Simulation summary

crystal, space group, functional, remark, energy of mixing from CoCu2Al2 and CoAg2Al2 in the I4/mmm structure [meV/atom]
orthorhombic Co-Cu-Ag-Al compound CoCuAgAl₂, Cmcm, DFT (LDA), doubtful: it includes the strain energy of another functional's geometry, 27.77